First-principles data

BaCa$_2$Mg [#99]; r²SCAN; reflectance at a wavelength of 450 nm: 54 %; reflectance at a wavelength of 550 nm: 53 %; reflectance at a wavelength of 633 nm: 65 %; reflectance at a wavelength of 650 nm: 65 %
Zr6NiC4 [Cmcm]; r²SCAN; reflectance at a wavelength of 450 nm: 43 %; reflectance at a wavelength of 550 nm: 43 %; reflectance at a wavelength of 633 nm: 43 %; reflectance at a wavelength of 650 nm: 43 %
MgAuZn4 [Cmcm]; r²SCAN; reflectance at a wavelength of 450 nm: 80 %; reflectance at a wavelength of 550 nm: 77 %; reflectance at a wavelength of 633 nm: 79 %; reflectance at a wavelength of 650 nm: 79 %
Y$_4$Ru$_3$ [#217]; r²SCAN; reflectance at a wavelength of 450 nm: 44 %; reflectance at a wavelength of 550 nm: 50 %; reflectance at a wavelength of 633 nm: 53 %; reflectance at a wavelength of 650 nm: 53 %